Compound & System & Theory & Remark & Reaction energy to the adsorbed products, relative to the separated reactants [eV] \\
\hline
non-crystalline HfO$_2$ with 6.7 surface OH groups per square nanometer & reaction Hf(NMe2)4 → HfC8H24N4(H)* (in which the surface's O-H bond parts, with what it took from the surface in brackets; Hf(NMe2)4 = tetrakis(dimethylamido)hafnium) at a full inhibitor layer of 1-octanethiol (bound by OctSH + OH* → C8H17S* + H2O; 4.2 per nm²), less one molecule per cell,, 1.19 nm² cell & ωB97M-V//r²SCAN+rVV10 & not checked against measurements; one patch of a glass that a learned potential made & -1.94 \\
amorphous SiO2 with 4.1 F per nm² & reaction MoOCl4 → MoOCl3* + Cl* (opening one of the surface's Si-O bonds), 1.45 nm² cell & rev-vdW-DF2//r²SCAN+rVV10 & not checked against measurements; one patch of a glass that a learned potential made; the slab has a lower form & -0.35 \\